Computed values

formula; method; shortest bond from adsorbate Mo to surface Si [Å]; shortest bond from adsorbate Mo to surface Mo [Å]; shortest bond from adsorbate C to surface Si [Å]; shortest bond from adsorbate N to surface Si [Å]; longest Mo-N bond length within the adsorbate [Å]; longest C-N bond length within the adsorbate [Å]
Mo((CH3)3CN)2(CH3NCH2)(N(CH3)2) adsorbed on Si-terminated hexagonal MoSi2(10-11); rev-vdW-DF2; 2.90; 3.02; 1.91; 1.86; 2.28; 1.57